r2SCAN+rVV10//rev-vdW-DF2 predicts that Mo(cyclo[C(CHCH3)CHCHCHCHCH])(PhEt) adsorbed on Mo(110) (PhEt: ethylbenzene) (remark: the same calculation in rev-vdW-DF2 missed its lab check) has a ΔE_f (vs. Mo(s), CH4(g), H2(g)) of 12.92 eV.

rev-vdW-DF2 gives Ni(111) with adsorbed SiH2CH3 (remark: this method missed its lab check) an E_form (ref. CH4(g), SiH4(g), H2(g)) of -1.60 eV.

r2SCAN+rVV10//rev-vdW-DF2 gives SiH3/CoSi(100) with mixed Co/Si termination (remark: the same calculation in rev-vdW-DF2 missed its lab check; the slab's lower magnetic state isn't used) a formation energy relative to SiH4(g) and H2(g) of -1.45 eV.

DFT (r2SCAN) gives N on O's site in amorphous Ga-Zn oxide (Ga:Zn = 1:1) (at an O site originally bonded to Ga at 1.89 Å, Zn at 1.94 Å, Zn at 1.97 Å, Zn at 2.05 Å, Fermi level at the conduction band minimum, against ½N2 and ½O2) (remark: a learned potential made the glass; not checked against measurements, and a related check on crystals missed; a single hole may be bound too weakly; one site in one model) a formation energy of the defect in the 0 charge state of 4.53 eV.

HISS predicts that interstitial O near the interfaces of HfO2 on an interfacial SiO2 layer on Si(001) (1.4 Å into the amorphous SiO2 from interface 1, the upper (001) face of Si against SiO2, bonded to 2 Si at charge 0, Fermi level at the VBM of Si, against O2 molecules) (remark: one site in one model; the defect moves or rebonds away from this site; not converged with the cell's size; not checked against measurements) has a formation energy, charge state 0 of -4.79 eV.

r2SCAN+rVV10//rev-vdW-DF2 gives SiH2 adspecies on the Si termination of TaSi2(10-12) (remark: the same calculation in rev-vdW-DF2 missed its lab check) a formation energy relative to SiH4(g) and H2(g) of -0.90 eV.

optB88-vdW//rev-vdW-DF2 predicts that SiCl2SiCl3 adsorbed on Si-terminated t-WSi2(112) (remark: the same calculation in rev-vdW-DF2 missed its lab check; some starts fell apart, so it may be short-lived) has an E_form (ref. HCl(g), SiH4(g), H2(g)) of -5.63 eV.

rev-vdW-DF2 predicts that TiH(NH)F/TiN(100) with mixed N/Ti termination (remark: this method missed its lab check) has a formation energy referenced to solid Ti and gas-phase HF, NH3 and H2 of -3.15 eV.

HISS predicts that the H2O/2OH defect from one additional water molecule in amorphous In-Ga-Zn-O (cation composition 1:3:2) (mean over sites beside voids, Fermi level at the conduction band minimum, against water vapour) (remark: a learned potential made the glass; not checked against measurements, and a related check on crystals missed; without dispersion) has a formation energy (charge 0, as two hydroxyls) of -0.83 eV and a formation energy (charge 0, as a whole molecule) of -0.33 eV.

optB88-vdW//rev-vdW-DF2 gives Ru(0001) with adsorbed AlH3F (remark: the same calculation in rev-vdW-DF2 missed its lab check) a ΔE_f (vs. Al(s), HF(g), H2(g)) of -4.61 eV.

rev-vdW-DF2 predicts that CH3CO/IrSi(011), Si-terminated, axes b < a < c (remark: this method missed its lab check) has an E_form (ref. CH4(g), H2O(g), H2(g)) of 1.14 eV.

DFT (r2SCAN) gives nitrogen substituting for oxygen in amorphous indium gallium zinc oxide (In:Ga:Zn = 3:2:1) (at an O site originally bonded to Ga at 1.89 Å, Zn at 1.94 Å, In at 2.18 Å, In at 2.49 Å, Fermi level at the conduction band minimum, against ½N2 and ½O2) (remark: a learned potential made the glass; not checked against measurements, and a related check on crystals missed; a single hole may be bound too weakly; one site in one model) a formation energy of the defect in the 0 charge state of 4.76 eV.